Computed values

We ran DFT-r2SCAN on Cs2VO4H (space group Cmc21) and found that its hole effective mass along a is 4.0 m₀, its hole effective mass along c is 14 m₀ and its hole effective mass along b is 26 m₀.